{"formula": "gaseous AgCl(NH3)⁻", "case": "doublet, in loosely held pieces, anion of: amminechlorosilver", "xc": "ωB97X-D3(BJ)", "d(Ag–Cl) [angstrom]": 2.479, "d(Ag–N) [angstrom]": 3.468}